Calculated properties

Calculations on the gas-phase dissociative ionization e⁻ + GaMeBr → GaMe⁺ + Br + 2 e⁻ with B2GP-PLYP-D3(BJ)//ωB97X-D3(BJ) (remark: not checked against measurements) yield a thermochemical onset at 0 K of 10.15 eV.
With r2SCAN-D4//ωB97X-D3(BJ), we obtain for the gas-phase dissociative electron attachment e⁻ + ZnEt2(py) → ZnEt(py)⁻ (as loosely held pieces) + C2H5 (py: pyridine) (remark: not checked against measurements) a thermochemical onset at 0 K of 1.99 eV.
Calculations on dissociative electron attachment to gas-phase MoI5 yielding I⁻ and MoI4 with PBE0-D3(BJ)//ωB97X-D3(BJ) (remark: not checked against measurements) yield a thermochemical onset at 0 K of -2.23 eV.
With r2SCAN-D4//ωB97X-D3(BJ), we obtain for the gas-phase dissociative ionization e⁻ + Ni(MeCp)(OH) → Ni(MeCp) + OH⁺ + 2 e⁻ (remark: not checked against measurements) a thermochemical onset at 0 K of 17.41 eV.